{"formula": "Si4N5", "sg": "#12", "xc": "r2SCAN", "energy of formation [eV/atom]": -1.15}
{"formula": "Mo3WS8", "sg": "#59", "xc": "HSE06+D3", "energy of formation [eV/atom]": -0.96}
{"formula": "Ti4Sr4O11", "sg": "#123", "xc": "r2SCAN", "energy of formation [eV/atom]": -3.34}
{"formula": "RuFePb2O6", "sg": "#146", "xc": "HSE06", "energy of formation [eV/atom]": -1.16}
{"formula": "Cd2OS", "sg": "I-42d", "xc": "HSE06", "energy of formation [eV/atom]": -0.86}
{"formula": "MgZrSb", "sg": "I4/mmm", "xc": "r2SCAN", "energy of formation [eV/atom]": -0.59}
{"formula": "Sn2GeRuS4", "sg": "Cc", "xc": "r2SCAN", "energy of formation [eV/atom]": -0.36}
{"formula": "Pd4Ta3Mg3", "sg": "#123", "xc": "PBEsol", "energy of formation [eV/atom]": -0.48}
{"formula": "NbHgHSe2", "sg": "#187", "xc": "r2SCAN+rVV10", "energy of formation [eV/atom]": -0.69}
{"formula": "BeCP2", "sg": "#122", "xc": "r2SCAN", "energy of formation [eV/atom]": 0.02}
{"formula": "Zr7Al2ZnN11", "sg": "#8", "xc": "r2SCAN", "energy of formation [eV/atom]": -1.65}
{"formula": "PbNb6Te", "sg": "#129", "xc": "r2SCAN+rVV10", "energy of formation [eV/atom]": -0.09}
{"formula": "Re2W5Ti", "sg": "#166", "xc": "r2SCAN", "energy of formation [eV/atom]": -0.16}
{"formula": "Co3ZnTlSb12", "sg": "R-3", "xc": "r2SCAN", "energy of formation [eV/atom]": -0.03}
{"formula": "PtMgF6", "sg": "#148", "xc": "r2SCAN", "energy of formation [eV/atom]": -2.42}
{"formula": "TiScCN", "sg": "#160", "xc": "r2SCAN", "energy of formation [eV/atom]": -1.44}
{"formula": "Li3AuCdAlAs3", "sg": "C2221", "xc": "HSE06", "energy of formation [eV/atom]": -0.57}
{"formula": "silver thiophosphate", "sg": "#121", "xc": "r2SCAN", "energy of formation [eV/atom]": -0.25}
{"formula": "Rh2Si3Se3", "sg": "#148", "xc": "r2SCAN+rVV10", "energy of formation [eV/atom]": -0.60}
{"formula": "Be5CN2", "sg": "#119", "xc": "HSE06", "energy of formation [eV/atom]": -0.72}
{"formula": "AlGa3Cu3", "sg": "#156", "xc": "r2SCAN", "energy of formation [eV/atom]": -0.09}
{"formula": "Al2Zn3Ge3P8", "sg": "#81", "xc": "r2SCAN", "energy of formation [eV/atom]": -0.40}
{"formula": "Ba3NaO2", "sg": "#59", "xc": "r2SCAN", "energy of formation [eV/atom]": -1.80}
{"formula": "AlSi2C2N", "sg": "#156", "xc": "r2SCAN", "energy of formation [eV/atom]": -0.71}